crystal	symmetry	case	theory	volume [Å³/atom]
ordered In0.25Al0.75N	#38	-	r²SCAN	11.6
K2Ba2BiSb	#115	-	PBE0	47.7
BaLa2Ag3	#123	-	PET-OMat-S (machine-learned potential)	30.3
CuIrSiS4	Imma	-	r²SCAN	16.6
TiGaSb	#129	-	HSE	19.1
CdLa3O	#221	ε_[110] = +2%, uniaxial	PET-MAD-S 1.6 (machine-learned potential)	25.8
ordered Mg0.25Hg0.75O	#65	-	HSE	13.3
RuRhAu2	#119	-	HSE12s	15.2